Computed values

Co2MnO3 (Cmc2_1) was studied in r2SCAN+U, where its E_f equals -1.47 eV atom⁻¹.
A (111)-oriented surface of FeCoRuSi (F-43m) was studied in r2SCAN+rVV10, where its surface energy σ equals 2.92 J/m^2.
Within DFT-r2SCAN, Mg2Pd6Pt (P4_2/mnm) is found to have a bulk modulus K of 156 GPa.
Within DFT-HSE06, Ba2V3(BF4)F18 (R3) is found to have an E_f of -3.13 eV atom⁻¹.
Ta19Ir18Cu3 (P4/mmm) was studied in DFT-r2SCAN, where its net spin moment equals 0.00 μ_B/atom.
HgNi3O4 (Pmmm) was studied in r2SCAN+U, where its E_f equals -0.86 eV atom⁻¹.
Within r2SCAN+rVV10, Li2C2O4·6H2O (P-1) is found to have a net spin moment of 0.00 μ_B/atom.
WMnB4 (R-3m) was studied in DFT-r2SCAN, where its ρ_calc equals 9.21 g/cm^3, its signed distance to the hull of all other phases (positive above) equals 30 meV atom⁻¹, its cohesive energy equals 6.33 eV atom⁻¹ and its density of states at the Fermi level equals 0.26 per eV per atom.
Al(N3)3 (aluminium azide) (R-3m) (start: HSE06) was studied in derived from G₀W₀@HSE06, where its Eg(G0W0) − Eg(HSE06) equals 3.01 eV.
CdFe2SnO6 (Pbcm) was studied in r2SCAN+U, where its calculated band gap Eg equals 1.77 eV.
Within DFT-r2SCAN, TaFe5C (P4/mmm) is found to have an atomic volume of 12.0 Å^3/atom.
Rb4WS5 (P21) was studied in DFT-r2SCAN, where its E_f equals -1.15 eV atom⁻¹.